Simulation summary

formula  symmetry  system  method  remark  result
Zr2S2SeTe  Pm  sheet, 2 layers  DFT (LDA)  doubtful  density of states within about 0.2 eV of the Fermi energy 0.139 states/eV per atom
orthorhombic HfMo(010) surface  #65  7.4 Å film  rev-vdW-DF2  -  density of states within about 0.2 eV of the Fermi energy 1.280 states/eV per atom
cubic cobalt metal (Co)  #227  (001) facet, 7.6 Å film  DFT (LDA)  -  density of states within about 0.2 eV of the Fermi energy 1.378 states/eV per atom; spin polarization ratio near the Fermi energy -74.85 %; largest on-site spin moment 1.809 μ_B
rhombohedral PbSnSe3  #160  -  vdW-DF-cx  -  density of states within about 0.2 eV of the Fermi energy 0.277 states/eV per atom
Pd4S  P-421c  -  DFT-PBEsol  -  density of states within about 0.2 eV of the Fermi energy 0.509 states/eV per atom
monoclinic Hf2VSe6  #12  -  DFT (LDA)  -  density of states within about 0.2 eV of the Fermi energy 0.554 states/eV per atom; spin polarization ratio near the Fermi energy 68.35 %; largest on-site spin moment 1.028 μ_B
cubic BeFeNiSi(110) surface  #216  5.7 Å film  DFT-PBE  doubtful  density of states within about 0.2 eV of the Fermi energy 0.764 states/eV per atom
4H-copper(0001) surface  #194  10.4 Å film  DFT-PBEsol  doubtful  density of states within about 0.2 eV of the Fermi energy 0.333 states/eV per atom
orthorhombic WRuO4(010) surface  #65  3.4 Å film  DFT-PBEsol  -  density of states within about 0.2 eV of the Fermi energy 1.056 states/eV per atom
1T-TiSe2  P-3m1  sheet, 2 layers  DFT-PBE  -  density of states within about 0.2 eV of the Fermi energy 0.283 states/eV per atom
monoclinic Na2CoRuO4(010) surface  #12  6.1 Å film  DFT-PBE  doubtful  density of states within about 0.2 eV of the Fermi energy 0.390 states/eV per atom
orthorhombic PdNiSi2(010) surface  #26  11.7 Å film  DFT-PBE  -  density of states within about 0.2 eV of the Fermi energy 0.457 states/eV per atom
ScAgGe  -  (10-10)-oriented film, about 8 Å thick (on the ordered crystal's own axes), with Au for the outermost Ag  DFT (LDA)  -  density of states within about 0.2 eV of the Fermi energy 0.522 states/eV per atom
rutile vanadium(IV) oxide(100) surface  #136  4.5 Å film  DFT-r2SCAN  -  density of states within about 0.2 eV of the Fermi energy 0.357 states/eV per atom; spin polarization ratio near the Fermi energy 100 %; largest on-site spin moment 1.102 μ_B
monoclinic W2MoSi6(100) surface  #12  17.6 Å film  DFT-PBE  -  density of states within about 0.2 eV of the Fermi energy 0.244 states/eV per atom
LiMg2Ga  Fm-3m  -  DFT-r2SCAN  -  density of states within about 0.2 eV of the Fermi energy 0.200 states/eV per atom; average Fermi velocity 6.592 10⁵ m/s